{"compound": "Ba2Cu2O3", "system": "slab model of the (100) surface, slab thickness of about 13 Å, surface indexed in the ordered cell", "method": "HISS", "calculated smallest direct gap [eV]": 3.876}
{"compound": "MgCd3Zn2S6", "system": "slab model of the (10-10) surface, ~12 Å thick ({11-20} of the parent hexagonal lattice), outermost S replaced by O", "method": "r²SCAN", "calculated smallest direct gap [eV]": 2.397}
{"compound": "Rb2K2OBr2", "space_group": "I4/mmm", "system": "(100) surface, 10.3 Å film", "method": "HSE06", "calculated smallest direct gap [eV]": 2.049}
{"compound": "TlInF3", "space_group": "C2/m", "system": "(110) surface, 12.5 Å film", "method": "vdW-DF3-opt1", "calculated smallest direct gap [eV]": 2.347}